{"compound": "Mg2Ag5", "space_group": "C2/c", "method": "r2SCAN", "C44 [GPa]": 22.3, "C55 [GPa]": 41.4, "C66 [GPa]": 22.0, "C15 [GPa]": 7.6, "C25 [GPa]": -16.8, "C35 [GPa]": 7.7}